DFT results

Within CCSD(T)//ωB97X-D3(BJ), the gas-phase ion-pair formation e⁻ + BBr3(OMe2) → BBr3⁻ + Me2O⁺ + e⁻ (remark: not checked against measurements) is found to have a thermochemical threshold Eth(0 K) of 9.64 eV.
electron-attachment-induced dissociation of gaseous PdI into Pd⁻ and a neutral iodine atom was studied in PBE0-D3(BJ)//ωB97X-D3(BJ) (remark: not checked against measurements; includes a large, rough spin-orbit shift), where its thermochemical threshold Eth(0 K) equals 1.62 eV.